OH-terminated amorphous HfO2 (6.7 OH nm⁻²), reaction [C6H5N]H* + Ru(EtCp)2 → [C6H5N]Ru(EtCp)* + EtCpH (Ru(EtCp)2 = bis(ethylcyclopentadienyl)ruthenium) at a full inhibitor layer of aniline (bound by aniline + OH* → C6H6N* + H2O; 4.2 per nm²), less one molecule per cell,, 1.19 nm² cell, gas at 10 Pa | transition-state theory on optB88-vdW//r2SCAN+rVV10 (remark: not checked against measurements; one patch of a glass that a learned potential made; with estimated vibrations) | log10 of the site-normalized net reaction rate in s⁻¹ at 150 °C, with competing channels neglected: -21.9 | log10 of the site-normalized net reaction rate in s⁻¹ at 250 °C, with competing channels neglected: -18.1 | log10 of the site-normalized net reaction rate in s⁻¹ at 350 °C, with competing channels neglected: -15.5
wurtzite GaN with Be on 16.7% of the cation sites and Si on 16.7% of the cation sites, stress-free, one quasi-random Ga32Be8Si8N48 cell, single domain | DFT (PBEsol) (remark: not checked against measurements) | C11: 352 GPa | C12: 119 GPa | C13: 92 GPa | C33: 394 GPa | C44: 101 GPa
InGaZnO4 (amorphous, low density, 5.24 g/cm³), In atom (bonded to 5 O at 2.07 to 2.21 Å), defect-free, quenched sample 2 | LAK on r2SCAN geometries (remark: such values missed their lab check, which had only other elements; a learned potential made the glass) | ¹¹⁵In NMR quadrupolar coupling parameter C_Q: -100 MHz
AlH3I(ads) → AlH2I(ads) + H(ads) on Al-terminated θ-phase CuAl2(001) | rev-vdW-DF2 | transition-state Al–H bond length for the bond being broken: 4.10 angstrom | rigid-slab imaginary frequency at the first-order saddle point, given as a positive number: 381 cm-1 | zero-point energy correction to the forward activation energy: -0.06 eV
bare W(110), one impact of a neutral 35 eV Ar atom, incident along the normal, on a line that passes 0.87 Å from W at the top and 0.84 Å from W 2.1 Å below the top, slab at 0 K, at the moment of the greatest force on the projectile | r2SCAN meta-GGA (remark: not checked against measurements; one trajectory, not a mean) | system potential energy measured from that of the unperturbed target and the free projectile: 22.03 eV
CH3NH2* → CH3* + NH2* on the Si-terminated HfSi(210) surface (b < c < a) | r2SCAN+rVV10//rev-vdW-DF2 (remark: not checked against measurements) | reaction energy for separately adsorbed reactants and products: 0.10 eV
the reaction HCOOH* → COOH* + H* on Mo(110) precovered with 2.7 CH2CHCH2 per nm², 1.12 nm² cell | harmonic transition-state theory on optB88-vdW//rev-vdW-DF2 (remark: the same calculation in rev-vdW-DF2 missed its lab check on clean surfaces' barriers; any barrier to entering the layer is left out) | log10 of the reactive sticking probability at 300 °C, assuming no blocking by the layer: 0.0
AsGeSe in Pnna, point defect Si_i, with the pure elements as reservoirs | HSE06 hybrid DFT (remark: a lower state may be missing; not checked against measurements) | ΔEf(q = +4) with the Fermi energy at the VBM: 0.20 eV | ΔEf(q = +2) with the Fermi energy at the VBM: 0.42 eV | ΔEf(q = +1) with the Fermi energy at the VBM: 1.13 eV
amorphous In-Ga-Zn oxide (In:Ga:Zn = 1:4:1), Ga atom (bonded to 6 O; 2.51 Å from the defect) at interstitial H (charge +1; as a hydroxyl; nearest metals Ga at 2.4 Å, Ga at 2.5 Å, Ga at 2.6 Å, Ga at 2.6 Å and In at 2.7 Å) | r2SCAN meta-GGA (remark: not checked against measurements; a learned potential made the glass; without the cell's charged background, about 0.2 eV higher per unit of positive charge; with the core hole its sign may differ) | initial-state gallium 1s core-electron binding energy minus its mean value in the film without defects: -0.24 eV | initial-state Ga 1s core-level binding energy shift relative to the same atom in the defect-free structure: 0.27 eV
free pair of neutral palladium and bismuth atoms, lowest electronic state found, classical scattering by the repulsive part of the potential, by centre-of-mass energy | scalar-relativistic MP2 (remark: not checked against measurements) | momentum-transfer cross section at 100 eV: 5.76 Å² | momentum-transfer cross section at 300 eV: 3.83 Å²
B1-phase AlN with Sc occupying 25% of cation sites, stress-free, one quasi-random Al36Sc12N48 cell | r2SCAN+rVV10 | effective coordination number around Al: 5.9 | mean bond distance of Al to its bonded neighbours: 2.055 angstrom | effective coordination number around Sc: 5.9 | mean bond distance of Sc to its bonded neighbours: 2.152 angstrom | effective coordination number around N: 5.8 | mean bond distance of N to its bonded neighbours: 2.075 angstrom
Pd in Fm-3m, twin lamella three spacings thick on (111), both faces together | RPBE on r2SCAN geometries (remark: not checked against measurements) | fault energy per unit area: 124 mJ/m²
Nb on W's site in free-standing monolayer WS2 (2H) under 2% biaxial tension | HSE06 hybrid DFT (remark: such sites, shapes and spins missed their lab check) | net spin magnetic moment (q = -1): 0.0 Bohr magnetons | shortest Nb–S bond length, charge state -1: 2.46 angstrom | net Bader charge of Nb in the -1 charge state: 1.70 e
cyclic adsorbate cyclo[C(CH2CH3)CH2CH2CH2CH] on a Ru(10-11) slab | optB88-vdW//rev-vdW-DF2 (remark: the same calculation in rev-vdW-DF2 missed its lab check) | adsorption energy ΔE_ads (exothermic negative): -1.69 eV | energy of formation from CH4(g) and H2(g): 4.18 eV
hydrogenated amorphous carbon (a-C:H) with 36% H (modelled as C96H54), reaction C=C + HF → C(F)-CH of one molecule with one C=C bond, at the bond with the lowest transition state found | r2SCAN+rVV10 (remark: barely checked against measurements; the glass is a bond-switching model; probably about 0.2 eV too low, to judge by coupled cluster on molecules) | ETS − E(lowest state of the molecule beside the bond): 0.92 eV
In2O3 (amorphous), In atom (bonded to 6 O; to 5 O without the defect; 3.78 Å from the defect) at interstitial H (charge +1; as a hydroxyl; nearest metals In at 2.6 Å, In at 2.6 Å, In at 2.8 Å, In at 2.8 Å and In at 3.5 Å) | r2SCAN meta-GGA (remark: such values missed their lab check, which had only other elements; a learned potential made the glass) | ¹¹⁵In NMR quadrupolar coupling parameter C_Q: -326 MHz | asymmetry parameter η of the electric field gradient tensor: 0.70